Computed values

[r²SCAN+rVV10] MgZnSe2 [P-4m2], Au_Zn defect, an ordered alloy: nearest-neighbour Au–Se distance, charge state -1 = 2.52 angstrom, displacement of Au from the lattice site in charge state -1 = 0.48 angstrom
[HSE06] orthorhombic Sb2Se3, Au_Sb defect, on the 4c site with 6 Se neighbours at a mean 2.95 Å: nearest-neighbour Au–Se distance, charge state +4 = 2.46 angstrom, displacement of Au from the lattice site in charge state +4 = 0.66 angstrom, nearest-neighbour Au–Se distance, charge state 0 = 2.49 angstrom, displacement of Au from the lattice site in charge state 0 = 0.96 angstrom, nearest-neighbour Au–Se distance, charge state -1 = 2.54 angstrom, displacement of Au from the lattice site in charge state -1 = 0.96 angstrom
[DD-RSH-CAM] alpha-GeSe [Pnma], Au_Ge defect: nearest-neighbour Au–Se distance, charge state 0 = 2.45 angstrom, displacement of Au from the lattice site in charge state 0 = 0.85 angstrom, nearest-neighbour Au–Se distance, charge state -1 = 2.48 angstrom, displacement of Au from the lattice site in charge state -1 = 0.92 angstrom, nearest-neighbour Au–Ge distance, charge state -3 = 2.53 angstrom, displacement of Au from the lattice site in charge state -3 = 0.80 angstrom